Compound & Symmetry & Case & Functional & E(ε) − E(0) [meV per atom] & Direction-averaged in-plane stress σ_ip (positive for tension) [GPa] \\
\hline
CdO3Sn & C2/m, No. 12 & -1% equibiaxial strain in (001) & DFT-PBE & 1.471 & -1.443 \\